Computed values

r²SCAN run on ZrNi4P2(001) (No. 136), thickness t = 8.9 Å finished: avg. NN distance r_NN = 2.284 Å, height difference between the highest and lowest nuclei in the film = 7.230 Å, shortest nearest-neighbor distance = 2.186 Å
r²SCAN run on Hf5PtZn4(101) (No. 123), thickness t = 9.7 Å finished: avg. NN distance r_NN = 2.770 Å, height difference between the highest and lowest nuclei in the film = 9.399 Å, shortest nearest-neighbor distance = 2.688 Å
GGA-PBEsol run on TaAl6, (101) film, about 8 Å thick ({771} on the underlying cubic axes), with Ga for the outermost Al finished: avg. NN distance r_NN = 2.730 Å, z_max − z_min of the atomic positions = 7.737 Å, d_NN between a substituted site and the rest of the film = 2.734 Å
GGA-PBEsol run on Ti3Co2Cu(110) (No. 123), thickness t = 4.2 Å finished: avg. NN distance r_NN = 2.346 Å, height difference between the highest and lowest nuclei in the film = 2.193 Å, shortest nearest-neighbor distance = 2.299 Å
r²SCAN run on Mg5Zn4(100) (No. 139), thickness t = 17.5 Å finished: avg. NN distance r_NN = 2.766 Å, height difference between the highest and lowest nuclei in the film = 16.48 Å, shortest nearest-neighbor distance = 2.581 Å
r²SCAN run on ZrTa3Al2C2(11-20) (No. 156), thickness t = 4.7 Å finished: avg. NN distance r_NN = 2.270 Å, height difference between the highest and lowest nuclei in the film = 3.403 Å, shortest nearest-neighbor distance = 2.031 Å
r2SCAN+D3(BJ) run on Ni3GeTe2 (No. 194), nanosheet, 2 layers thick finished: avg. NN distance r_NN = 2.459 Å, z_max − z_min of the atomic positions = 13.28 Å, average spacing between neighboring layers = 8.140 Å
GGA-PBEsol run on erbium monosulfide(001) (No. 225), thickness t = 10.9 Å (remark: not the ground state) finished: avg. NN distance r_NN = 2.680 Å, height difference between the highest and lowest nuclei in the film = 8.398 Å, shortest nearest-neighbor distance = 2.632 Å
r²SCAN run on AgSnSb(110) (No. 216), thickness t = 11.9 Å finished: avg. NN distance r_NN = 2.835 Å, height difference between the highest and lowest nuclei in the film = 9.606 Å, shortest nearest-neighbor distance = 2.789 Å
r²SCAN run on Sc2CuGa2 (C2/m), (010) surface, 4.1 Å film finished: avg. NN distance r_NN = 2.558 Å, height difference between the highest and lowest nuclei in the film = 2.484 Å, shortest nearest-neighbor distance = 2.427 Å
r²SCAN run on FePdSb4(001) (No. 14), thickness t = 12.8 Å finished: avg. NN distance r_NN = 2.549 Å, height difference between the highest and lowest nuclei in the film = 10.50 Å, shortest nearest-neighbor distance = 2.426 Å
r²SCAN run on Cs2NiBr5(100) (No. 107), thickness t = 7.5 Å finished: avg. NN distance r_NN = 2.707 Å, height difference between the highest and lowest nuclei in the film = 6.944 Å, shortest nearest-neighbor distance = 2.362 Å
r²SCAN run on Ir2Rh(001) (No. 71), thickness t = 8.1 Å finished: avg. NN distance r_NN = 2.587 Å, height difference between the highest and lowest nuclei in the film = 6.482 Å, shortest nearest-neighbor distance = 2.564 Å
r²SCAN run on YZn3(001) (No. 62), thickness t = 5.0 Å finished: avg. NN distance r_NN = 2.679 Å, height difference between the highest and lowest nuclei in the film = 3.321 Å, shortest nearest-neighbor distance = 2.567 Å
r²SCAN run on Hf2NbAg(110) (No. 123), thickness t = 9.5 Å finished: avg. NN distance r_NN = 2.846 Å, height difference between the highest and lowest nuclei in the film = 7.161 Å, shortest nearest-neighbor distance = 2.814 Å
GGA-PBEsol run on uranium diarsenide(010) (No. 62), thickness t = 7.6 Å finished: avg. NN distance r_NN = 2.677 Å, height difference between the highest and lowest nuclei in the film = 6.113 Å, shortest nearest-neighbor distance = 2.480 Å
GGA-PBEsol run on ZrPtZnIn, (110)-oriented film, ~9 Å thick, outermost In replaced by Al finished: avg. NN distance r_NN = 2.649 Å, z_max − z_min of the atomic positions = 7.953 Å, d_NN between a substituted site and the rest of the film = 2.624 Å
r²SCAN run on MgZr2Ti(110) (No. 123), thickness t = 4.3 Å finished: avg. NN distance r_NN = 2.829 Å, height difference between the highest and lowest nuclei in the film = 2.056 Å, shortest nearest-neighbor distance = 2.728 Å
r²SCAN run on Y3Ir2AgIn3(10-10) (No. 189), thickness t = 19.7 Å finished: avg. NN distance r_NN = 2.833 Å, height difference between the highest and lowest nuclei in the film = 18.41 Å, shortest nearest-neighbor distance = 2.726 Å
r²SCAN run on In3SbTe2 (P-3m1), (10-10) surface, 14.9 Å film finished: avg. NN distance r_NN = 2.974 Å, height difference between the highest and lowest nuclei in the film = 14.08 Å, shortest nearest-neighbor distance = 2.893 Å
r²SCAN run on ordered Hf0.5Ti1.5Pd(110) (No. 99), thickness t = 4.4 Å finished: avg. NN distance r_NN = 2.610 Å, height difference between the highest and lowest nuclei in the film = 2.788 Å, shortest nearest-neighbor distance = 2.556 Å
GGA-PBEsol run on Fe2Pd8Au, (001)-oriented film, thickness: approx. 12 Å, indexing: ordered cell, substitution: Cu for outermost Pd finished: avg. NN distance r_NN = 2.566 Å, z_max − z_min of the atomic positions = 10.83 Å, d_NN between a substituted site and the rest of the film = 2.539 Å
GGA-PBEsol run on BiF2Cl, (001)-oriented film, thickness: approx. 14 Å, indexing: ordered cell, substitution: Br for outermost F finished: avg. NN distance r_NN = 2.551 Å, z_max − z_min of the atomic positions = 14.95 Å, d_NN between a substituted site and the rest of the film = 2.867 Å
r²SCAN run on Sr3PdSn3Bi2 (P-62m), (10-10) surface, 21.2 Å film finished: avg. NN distance r_NN = 3.055 Å, height difference between the highest and lowest nuclei in the film = 19.76 Å, shortest nearest-neighbor distance = 2.826 Å